Task: estimate the HSE06 on r²SCAN geometries result for an O atom (bonded to 2 In, 1 Ga and 1 Zn; 3.85 Å from the defect) at interstitial H (charge +1; as a hydroxyl; nearest metals Zn at 2.3 Å, Zn at 2.4 Å, Zn at 2.5 Å, In at 2.5 Å and In at 2.7 Å) in glassy InGaZnO<sub>4</sub> (remark: such values missed their lab check; a learned potential made the glass).
Answer: ¹⁷O quadrupole coupling constant (C_Q) -1.68 MHz